DFT results

Sc₃Ge₂ (P6₃/mmc, no. 194)
functional: r²SCAN
D_calc: 4.68 g/cm3
formation energy ΔEcp relative to the most competing phases: 36 meV per atom
atomization energy per atom: 4.86 eV per atom
DOS at the Fermi level: 0.50 per eV per atom

CuSiO₃ (P2₁/m, no. 11)
functional: r2SCAN+U
D_calc: 3.76 g/cm3
formation energy ΔEcp relative to the most competing phases: 48 meV per atom